Simulation summary

| Crystal | Symmetry | System | Theory | Result |
|---|---|---|---|---|
| R8 Si | R-3 | -1% biaxial strain in the (0001) plane | SCC-DFTB (tight binding) | lowest Γ-point phonon frequency excluding acoustic modes (imaginary reported as negative) 129.2 1/cm |
| RbAu3Se2 | P-3m1 | +3.6% biaxial strain in the (0001) plane, other dimensions held | GLLB-SC | hole effective mass m_h* harmonically averaged over directions 0.647 m_0 |